Calculated properties

Sn₆Fe₄Y, (001) film, about 9 Å thick (on the ordered crystal's own axes), with Pb for the outermost Sn / HSE06 / DOS within ~0.2 eV of E_F 0.335 states/eV per atom / degree of spin polarisation around E_F -10.21 % / largest on-site spin moment 2.942 μB
Pd₂S₃ (space group Pmmn, #59) / vdW-DF-cx / DOS within ~0.2 eV of E_F 0.141 states/eV per atom
Co₄Fe, (0001) film, about 8 Å thick ({111} on the underlying cubic axes) / LDA / DOS within ~0.2 eV of E_F 1.157 states/eV per atom / degree of spin polarisation around E_F -70.98 % / largest on-site spin moment 2.532 μB
Cu₅Ta (space group P4/mmm, #123), (1 1 0) surface, 7.7 Å film / r²SCAN / DOS within ~0.2 eV of E_F 0.588 states/eV per atom
Ti4Rh5Al (space group P4/mmm), (101) surface, 8.6 Å film / r²SCAN / DOS within ~0.2 eV of E_F 0.734 states/eV per atom
HfTaSi, (001) film, about 7 Å thick (on the ordered crystal's own axes), with Nb for the outermost Hf / HSE06 / DOS within ~0.2 eV of E_F 0.307 states/eV per atom
Au₃Sb₂ (space group Ibam, #72), (0 1 0) surface, 22.7 Å film / SCAN+rVV10 / DOS within ~0.2 eV of E_F 0.426 states/eV per atom
Y2RhNiAl (space group Imm2), (100) surface, 6.2 Å film / HSE06 / DOS within ~0.2 eV of E_F 0.517 states/eV per atom
SnAu₂In₂ (space group P2₁/m, #11) / PBEsol / DOS within ~0.2 eV of E_F 0.329 states/eV per atom
Cu₃NiSc₄ (space group P4/mmm, #123) / HISS / DOS within ~0.2 eV of E_F 0.566 states/eV per atom
L10 IrTa / LDA / DOS within ~0.2 eV of E_F 0.701 states/eV per atom / mean carrier speed at the Fermi energy 6.672 10⁵ m/s
InPtY₂ (space group P4/mmm, #123), (1 1 0) surface, 10.0 Å film / optB88-vdW / DOS within ~0.2 eV of E_F 0.693 states/eV per atom
NbTaTi₃ (space group C2/m, #12), (1 1 0) surface, 9.6 Å film / r²SCAN / DOS within ~0.2 eV of E_F 1.475 states/eV per atom
Pt₃CaSi (space group I4mm, #107), (1 0 0) surface, 4.0 Å film / N12 (remark: doubtful) / DOS within ~0.2 eV of E_F 0.205 states/eV per atom
MgYAl (space group P63/mmc), (10-10) surface, 13.1 Å film / SOGGA / DOS within ~0.2 eV of E_F 0.810 states/eV per atom
Zn₂CuY₃ (space group P4/mmm, #123), (1 1 0) surface, 9.8 Å film / HSE12 / DOS within ~0.2 eV of E_F 0.506 states/eV per atom
CrIr5 (space group P4/mmm), (110) surface, 3.8 Å film / HISS / DOS within ~0.2 eV of E_F 1.022 states/eV per atom
ScMnRuSi2 (space group I-4m2), (100) surface, 7.7 Å film / r2SCAN+rVV10 / DOS within ~0.2 eV of E_F 0.484 states/eV per atom / degree of spin polarisation around E_F 8.43 % / largest on-site spin moment 3.673 μB
In₂Au₄Sb (space group R3̄m, #166), (0001) surface, 13.2 Å film / PBEsol / DOS within ~0.2 eV of E_F 0.390 states/eV per atom
RhLaSi₂ (space group Cmcm, #63), (0 0 1) surface, 4.2 Å film / HSE06 / DOS within ~0.2 eV of E_F 0.643 states/eV per atom
MoRu3Al2 (space group P4/mmm), (110) surface, 8.4 Å film / r²SCAN / DOS within ~0.2 eV of E_F 0.578 states/eV per atom
NbPtS2Se2 (space group Pm) / rVV10 / DOS within ~0.2 eV of E_F 0.549 states/eV per atom / Hill-averaged shear modulus G_H 22.83 GPa / E_VRH 58.12 GPa / Poisson's ratio (Voigt–Reuss–Hill average) 0.273
Sn₃Cu₂ (space group P6₃/mmc, #194), (0001) surface, 6.3 Å film / PBEsol / DOS within ~0.2 eV of E_F 0.603 states/eV per atom
Al₃RuTi₂ (space group P6₃/mmc, #194), (101̄0) surface, 8.8 Å film / PBEsol / DOS within ~0.2 eV of E_F 1.106 states/eV per atom
SrAuBi2 (space group P4/nmm), (100) surface, 4.7 Å film / PBEsol / DOS within ~0.2 eV of E_F 0.470 states/eV per atom
SnPt₂ (space group I4/mmm, #139), (1 0 0) surface, 7.8 Å film / HSEsol / DOS within ~0.2 eV of E_F 0.467 states/eV per atom
Mo₃Ta₂S₅Se₅ (space group Cm, #8), sheet, 1 layer / r2SCAN+D3(BJ) / DOS within ~0.2 eV of E_F 0.393 states/eV per atom
PtNbGe (space group Pnma, #62), (0 0 1) surface, 3.7 Å film / r2SCAN+SOC / DOS within ~0.2 eV of E_F 0.743 states/eV per atom
PdPt₂Te₆, (11-20) film, about 10 Å thick ({10-10} on the underlying hexagonal axes) / r²SCAN (remark: doubtful) / DOS within ~0.2 eV of E_F 0.313 states/eV per atom
Y2CuGa (space group Fm-3m), (110) surface, 4.9 Å film / PBEsol / DOS within ~0.2 eV of E_F 0.921 states/eV per atom
CuRh₃Mg₄ (space group I4/mmm, #139), (1 0 0) surface, 6.6 Å film / PBEsol / DOS within ~0.2 eV of E_F 0.585 states/eV per atom
Ga₄V₂Ca (space group I4/mmm, #139), (1 0 1) surface, 8.1 Å film / rMS-RPBEl / DOS within ~0.2 eV of E_F 0.625 states/eV per atom